Mo5Nb2Ti2 (#71)
functional: r2SCAN
average bond length from Ti to its 14 closest atoms: 2.969 Å